PBEsol predicts that a freestanding sheet of PdS2 has an electron affinity of 4.28 eV.
PBEsol gives a freestanding sheet of HfZrS2Se2 (under an in-plane biaxial strain of -2%) an electron affinity of 5.30 eV.
PBE predicts that a freestanding sheet of ordered W0.5Mo0.5Te2 has an electron affinity of 3.59 eV.
PBEsol+D3(BJ) gives a freestanding sheet of Ga4TeSeS2 (under an in-plane biaxial strain of +1%) (remark: doubtful) an electron affinity of 4.12 eV.
PBEsol predicts that a freestanding sheet of Sn3CdO4 (lattice parameters set to Sn3ZnO4 values) (remark: doubtful) has an electron affinity of 3.88 eV.
PBE gives a freestanding sheet of WSSe (remark: doubtful) an electron affinity of 3.32 eV.
revTPSS gives a freestanding sheet of ordered W0.5Mo0.5Se2 (under an in-plane biaxial strain of +2%) an electron affinity of 4.13 eV.
PBE predicts that a freestanding sheet of Tl3Ga3Se4Te2 (remark: doubtful) has an electron affinity of 4.97 eV.